First-principles data

α-cristobalite SiO2 (101) with silanol number αOH = 4.9 nm⁻² (single silanols), C atom (in a molecule with no bond to the surface; bonded to 2 H, O and C) of intact adsorbed EtOH, at a coverage of 0.61/nm² / HSE06 ΔSCF on r²SCAN+rVV10 geometries (remark: not checked against measurements) / core-level C 1s binding-energy shift (relative to C bonded to 2 H, O and C in gaseous EtOH) 0.26 eV